DFT results

crystal	case	theory	remark	initial-state In 1s binding-energy shift (relative to its element's mean in the defect-free film) [eV]	initial-state In 1s binding-energy shift (relative to the same atom without the defect) [eV]
amorphous InGaZnO4 (cooled at 270 K/ps)	In atom (bonded to 5 O; 2.86 Å from the defect) at an O vacancy holding two H (charge 0; as two H on metals; the missing O was bonded to 2 In and 1 Ga; nearest metals Ga at 1.8 Å, In at 2.3 Å, Zn at 2.8 Å, In at 2.9 Å and Zn at 3.5 Å)	r²SCAN	not checked against measurements; a learned potential made the glass; includes a lasting rearrangement of the glass; with the core hole its sign may differ	0.41	-0.17
amorphous mixed oxide of indium, gallium and zinc in the atomic proportions 3:2:1	In atom (neighbours O at 2.10, 2.16, 2.17 and 2.21 Å; H at 1.81 Å; nearest metal In at 3.26 Å; 1.81 Å from the defect) at an O vacancy holding two H (charge 0; as two H on metals; the missing O was bonded to 2 In, 1 Ga and 1 Zn; nearest metals Zn at 1.9 Å, Ga at 2.1 Å, In at 2.5 Å, In at 3.1 Å and In at 3.6 Å)	r²SCAN	not checked against measurements; a learned potential made the glass; with the core hole its sign may differ	-0.04	-0.39
amorphous In-Ga-Zn oxide (In:Ga:Zn = 3:1:2)	In atom (bonded to 5 O; to 6 O without the defect; 2.29 Å from the defect) at an O vacancy (charge +2; the missing O was bonded to 4 In; nearest metals In at 2.0 Å, In at 2.3 Å, In at 2.4 Å, In at 2.4 Å and Ga at 3.3 Å)	r²SCAN	not checked against measurements; a learned potential made the glass; includes a lasting rearrangement of the glass; without the cell's charged background, about 0.2 eV higher per unit of positive charge; with the core hole its sign may differ	0.18	-0.15
amorphous mixed oxide of indium, gallium and zinc in the atomic proportions 2:1:3	In atom (bonded to 5 O; 3.08 Å from the defect) (the higher in shift of 2 such) at an O vacancy holding one H (charge -1; as H on metal; the missing O was bonded to 1 In, 2 Ga and 1 Zn; nearest metals Ga at 1.3 Å, In at 1.7 Å, Zn at 2.7 Å, Ga at 3.1 Å and Zn at 3.3 Å)	r²SCAN	not checked against measurements; a learned potential made the glass; metals trap two of the electrons, and in HSE06 such forms are almost never as stable as charge +1; without the cell's charged background, about 0.2 eV higher per unit of positive charge; with the core hole its sign may differ	0.03	0.10
amorphous mixed oxide of indium, gallium and zinc in the atomic proportions 1:1:2	In atom (bonded to 6 O; 3.91 Å from the defect) at interstitial H (charge -1; as H on metal; nearest metals In at 1.8 Å, In at 1.9 Å, Zn at 2.2 Å, Zn at 2.9 Å and Zn at 3.2 Å)	r²SCAN	not checked against measurements; a learned potential made the glass; usually not the lowest form at this charge; includes a lasting rearrangement of the glass; without the cell's charged background, about 0.2 eV higher per unit of positive charge; with the core hole its sign may differ	-0.03	0.05
amorphous indium-zinc oxide (2:1 In:Zn)	In atom (with a share of the trapped electrons; neighbours O at 2.14, 2.23 and 2.45 Å; H at 1.97 Å; nearest metal In at 3.24 Å; 1.52 Å from the defect) at an O vacancy holding one H (charge -1; as H on metal; the missing O was bonded to 3 In; nearest metals In at 1.5 Å, In at 2.1 Å, In at 2.4 Å, Zn at 2.4 Å and In at 3.6 Å)	r²SCAN	not checked against measurements; a learned potential made the glass; it may ionize in a larger cell; metals trap two of the electrons, and in HSE06 such forms are almost never as stable as charge +1; includes a lasting rearrangement of the glass; without the cell's charged background, about 0.2 eV higher per unit of positive charge; with the core hole its sign may differ	0.50	0.25
amorphous mixed oxide of indium, gallium and zinc in the atomic proportions 4:1:1	In atom (bonded to 5 O; 3.45 Å from the defect) at an O vacancy (charge +2; the missing O was bonded to 3 In and 1 Zn; nearest metals Zn at 2.1 Å, In at 2.4 Å, In at 2.7 Å, In at 2.8 Å and Ga at 3.2 Å)	r²SCAN	not checked against measurements; a learned potential made the glass; includes a lasting rearrangement of the glass; without the cell's charged background, about 0.2 eV higher per unit of positive charge; with the core hole its sign may differ	-0.06	0.08
In2O3 (amorphous)	In atom (bonded to 5 O; 2.42 Å from the defect) at interstitial H (charge -1; as a hydroxyl; nearest metals In at 2.2 Å, In at 2.4 Å, In at 2.5 Å, In at 3.0 Å and In at 3.4 Å)	r²SCAN	not checked against measurements; a learned potential made the glass; it may ionize in a larger cell; metals trap two of the electrons, and in HSE06 such forms are almost never as stable as charge +1; without the cell's charged background, about 0.2 eV higher per unit of positive charge; with the core hole its sign may differ	0.75	0.36